Calculated properties

## strontium gold tin germanide Sr2Au4SnGe3 (space group P-4m2)
r²SCAN+SOC results
density of states within about 0.4 eV of the Fermi level: 0.370 states/eV per atom

## magnesium hafnium arsenide MgHfAs2 (space group R-3m), (11-20) surface plane, 11.4 Å film
HISS+SOC results
calculated band gap: 0.49 eV

## Al3 In3 N1 P5 (space group P3m1), Fe_{Al} center (site 1 of 3), 1 in 9
hybrid DFT (HSE06) results
calculated gap between filled and empty levels: 0.107 eV
net spin moment of the cell: 5 μB
largest spin moment on one atom: 3.771 μB

## calcium lead bromide Ca2PbBr6 (space group P-31m), (10-11) surface plane, 9.0 Å film
DFT-PBEsol results
ionization potential: 6.85 eV

## NdBr3 (space group Cmcm), sheet, 2 layers
HSE03 results
electron affinity: 5.00 eV

## AuCu3-type UPb3 (space group Pm-3m), (111) surface, 10.9 Å film
optPBE-vdW results
remark: not the ground state; doubtful: the cell isn't fully relaxed
density of states within about 0.2 eV of the Fermi level: 2.549 states/eV per atom
spin polarisation near the Fermi level: 76.55 %
largest spin moment on one atom: 2.602 μB

## La4Pd3PtP2As2O4 (space group Fmm2)
DFT (r2SCAN) results
formation energy: -2.12 eV per atom

## LaPtGa2 intermetallic (space group Cmcm)
DFT-PBEsol results
elastic Debye temperature: 229.2 K